formula	case	method	mean Co-O bond length [Å]	mean Co-N bond length [Å]	shortest intermolecular F-H contact [Å]	shortest intermolecular F-F contact [Å]	shortest intermolecular O-H contact [Å]
solid Co(tmeda)(hfac)2	4 formula units per primitive cell of the P21/c molecular crystal	rev-vdW-DF2	2.029	2.171	2.38	2.90	2.70